Computed values

B2NP (R3m, no. 160), (11-20) surface plane, 7.2 Å thick film; DFT-PBEsol; ionization energy 5.02 eV
ZrZn4P2As2 (P4/mmm, no. 123), As_Zn^{0}, supercell size: 36 atoms; DFT-PBE (remark: doubtful: the average over energy may be far from the value at the Fermi level itself, and can even change the other way); density of electronic states g(E) within roughly 0.4 eV on either side of the Fermi level 0.206 states/eV per atom
Sn2SeS3, sheet; DFT-PBE; ionization energy 6.52 eV
ordered PdGe0.5Si0.5 (Pmn2_1, no. 31); DFT-PBEsol; density of electronic states g(E) within roughly 0.2 eV on either side of the Fermi level 0.265 states/eV per atom
ordered Mg0.5Zn0.5S0.5Se0.5 (P3m1, no. 156), V_Mg^{0}, supercell size: 36 atoms; DFT-PBEsol (remark: doubtful); net μ_spin per cell 0.498 Bohr magnetons; largest local magnetic moment (spin contribution) 0.084 Bohr magnetons
C (carbon), atomically thin sheet; MS2; calculated highest occupied to lowest unoccupied eigenvalue gap 0.000 eV
SnGeO4 (P-421m), (100) surface, 4.6 Å film; HSE06@PBE; electron affinity (EA) 5.45 eV
ZnBe3S2Te2 (R3m, no. 160), (11-20) surface plane, 5.8 Å thick film; DFT-PBE; surface energy 0.35 J/m2